Simulation summary

rock-salt PbSe [Fm-3m], Gd on Pb's site, with the pure elements as reservoirs
functional: rev-vdW-DF2 with HSE06 band edges
remark: the guest's 4f shell is frozen; not checked against measurements
formation energy ΔE$_{f}$ with the Fermi level at the center of the bandgap: -3.34 eV
favoured charge state with the Fermi energy at the middle of the band gap: 1 e

cubic SrTiO3 [Pm-3m], Br on O's site, with the pure elements as reservoirs
functional: rev-vdW-DF2 with HSE06 band edges
remark: not converged with the cell's size; not checked against measurements
formation energy ΔE$_{f}$ with the Fermi level at the center of the bandgap: 4.22 eV
favoured charge state with the Fermi energy at the middle of the band gap: 1 e